Computed values

According to r2SCAN meta-GGA, a defect pair of the N interstitial and Si on the Hf site in monoclinic HfO2 (charge -1, at a 4-fold site of O, C1 symmetry, local vibrational mode: the 3rd highest of 4, mainly a stretch of O-Si) (remark: its lab check passed, but had no case like this) has a Δω_harm (²⁸Si→³⁰Si at defect Si) of -4.6 cm⁻¹.

According to r2SCAN meta-GGA, a defect pair of the N interstitial and a Sn substitutional in diamond cubic Si (space group Fd-3m) (charge 0, Cs symmetry, local vibrational mode: the 2nd highest of 3) has an isotopic shift in harmonic frequency on replacing the defect's ¹⁴N with ¹⁵N of -19.3 cm⁻¹ and a change in harmonic wavenumber when one silicon-28 atom 1.73 Å from the defect's nitrogen is replaced by silicon-30 of -4.4 cm⁻¹.

According to r2SCAN meta-GGA, a defect pair of the H interstitial and Ti on the Si site in 4H-SiC (space group P63mc) (4H polytype, charge -1, Cs symmetry, local vibrational mode: the 2nd highest of 3) has a deuterium isotopic shift Δν in the harmonic approximation (D substituted for the defect H) of -326.6 cm⁻¹ and a harmonic isotopic frequency ratio ω_H/ωD (D substituted for the H atom of the defect) of 1.333.

According to r2SCAN meta-GGA, a defect pair of the H interstitial and Al on the Si site in beta-Si3N4 (space group P63/m) (charge 0, C1 symmetry, local vibrational mode: the 2nd highest of 5, a bend or wag of H across its bond to N) has a harmonic ¹⁴N → ¹⁵N isotope shift for an N atom 1.06 Å from the defect H atom of -2.5 cm⁻¹.

At the r2SCAN meta-GGA level, C on Si's site next to C on Si's site in alpha-quartz SiO2 (space group P3221) (charge +1, C1 symmetry, local vibrational mode: the 2nd highest of 5) (remark: its lab check passed, but had no case like this) shows a Δω_harm (¹²C→¹³C at both defect C atoms) of -40.1 cm⁻¹ and a ¹⁶O → ¹⁸O isotope shift of the harmonic frequency for an O atom 1.27 Å from the defect C atom of -16.0 cm⁻¹.

At the r2SCAN meta-GGA level, Mn on Ga's site next to interstitial H in wurtzite GaN (space group P63mc) (charge +1, Cs symmetry, local vibrational mode: the highest of 4, mainly a stretch of N-H) shows a deuterium isotopic shift Δν in the harmonic approximation (D substituted for the defect H) of -928.6 cm⁻¹, a harmonic isotopic frequency ratio ω_H/ωD (D substituted for the H atom of the defect) of 1.374 and a harmonic ¹⁴N → ¹⁵N isotope shift for an N atom 1.02 Å from the defect H atom of -6.6 cm⁻¹.

At the r2SCAN meta-GGA level, a defect pair of Si on the In site and N on the O site in bixbyite In2O3 (space group Ia-3) (charge 0, C1 symmetry, local vibrational mode: the 6th highest of 7 found about its light atoms, in a phonon gap) (remark: its lab check passed, but had no case like this; the structure may be metastable in r2SCAN) shows an isotopic shift in harmonic frequency on replacing the defect's ¹⁴N with ¹⁵N of -0.4 cm⁻¹, a Δω_harm (²⁸Si→³⁰Si at defect Si) of -1.2 cm⁻¹ and a ¹⁶O → ¹⁸O isotope shift of the harmonic frequency for an O atom 1.72 Å from the defect Si atom of -3.8 cm⁻¹.

At the r2SCAN meta-GGA level, a defect pair of Ga on the Al site and C on the Al site in alpha-Al2O3 (charge +1, C1 symmetry, local vibrational mode: the highest of 3) (remark: its lab check passed, but had no case like this) shows a change in harmonic wavenumber when the defect's carbon-12 atom is replaced by carbon-13 of -41.3 cm⁻¹ and a ¹⁶O → ¹⁸O isotope shift of the harmonic frequency for an O atom 1.29 Å from the defect C atom of -9.7 cm⁻¹.

According to r2SCAN meta-GGA, interstitial H next to interstitial O in InGaZnO4 (space group P2/m) (Ga and Zn ordered in rows, charge +1, C1 symmetry, local vibrational mode: the highest of 4, mainly a stretch of O-H) (remark: rough, as the stretch pulls hard on its neighbours) has a deuterium isotopic shift Δν in the harmonic approximation (D substituted for the defect H) of -897.2 cm⁻¹, a harmonic isotopic frequency ratio ω_H/ωD (D substituted for the H atom of the defect) of 1.375 and a ¹⁶O → ¹⁸O isotope shift of the harmonic frequency for an O atom 0.99 Å from the defect H atom of -10.2 cm⁻¹.

According to r2SCAN meta-GGA, a defect pair of the O interstitial and the H interstitial in zinc-blende Si0.5Ge0.5 (an ordered alloy, charge +1, C1 symmetry, local vibrational mode: the 2nd highest of 5 found about its light atoms, a bend or wag of H across its bond to O) (remark: further local modes may be missing) has a ν_harm(¹⁸O) − ν_harm(¹⁶O) for isotopic substitution of the defect O of -3.3 cm⁻¹.